When orthorhombic AuBaGa$_{2}$Mg(100) surface (Imm2, no. 44) (6.7 Å slab) is calculated with r²SCAN (remark: doubtful), the density of states within about 0.2 eV of the Fermi level is 0.565 states/eV per atom.

We ran HSE06 on cubic FeO$_{6}$RuSr$_{2}$ (Fm-3m, no. 225) and found that its calculated band gap is 1.46 eV.

We ran r²SCAN on orthorhombic As$_{2}$Cs$_{2}$P (Fmmm, no. 69) and found that its hole mass (harmonic mean over directions) is 0.675 m_e.

When the (10-10) surface of Sc2Pt3Sn (P-3m1) (11.9 Å film) is calculated with vdW-DF3-opt2 (remark: doubtful: it includes the strain energy of another functional's geometry), the surface energy is 1.37 J/m2.

When a neutral Sc vacancy (next to 1 As, 2 Bi and 3 Se) in Sc4BiAsSe2 (P2/m) (32-atom cell) is calculated with r²SCAN, the density of states within about 0.4 eV of the Fermi level is 0.380 states/eV per atom.

When neutral tellurium on the cadmium site (site 2 of 4) in monoclinic Cd$_{4}$Se$_{7}$TeZn$_{4}$ (Pm, no. 6) (32-atom simulation cell, with respect to the elemental phases) is calculated with PET-OMat-S (machine-learned potential), the formation energy is 2.61 eV.

We ran r²SCAN on tetragonal Mg$_{7}$PbS$_{4}$Se$_{2}$Te$_{2}$ (I4mm, no. 107) and found that its density is 4.368 g/cm³, its mean distance to the nearest neighbour is 2.634 Å, its lattice constant a is 5.624 Å, its lattice constant c is 22.08 Å, its mean distance from Pb to its 6 nearest neighbours is 2.839 Å and its mean distance from Mg to its 6 nearest neighbours is 2.793 Å.

We ran DD-PBE0 on boron substituting for gallium (site 4 of 4) in monoclinic Al$_{3}$Ga$_{4}$N$_{7}$ (Cm, no. 8) (on 1 of 8 sublattice sites) and found that its calculated widest gap near the Fermi level is 4.541 eV and its calculated gap between filled and empty levels is 4.541 eV.

We ran GGA-PBEsol on a neutral platinum monovacancy in monoclinic In$_{3}$Pt$_{2}$Y$_{2}$ (C2/m, no. 12) (28-atom simulation cell, with respect to the elemental phases) and found that its formation energy is 2.17 eV.

When a 2D sheet of monoclinic Pt$_{2}$SSe$_{2}$Te (P2$_{1}$, no. 4) (4L) is calculated with HSE06 (remark: doubtful), the electron affinity is 5.21 eV.

We ran r²SCAN+D3(BJ) on boron substituting for nitrogen in MAX-phase InNZr$_{2}$ (on 1 of 8 sublattice sites) and found that its density of states within about 0.4 eV of the Fermi level is 0.369 states/eV per atom.

When rhombohedral Mo$_{6}$Se$_{8}$Sr (R-3, no. 148) is calculated with mBEEF, the density of states within about 0.4 eV of the Fermi level is 0.383 states/eV per atom.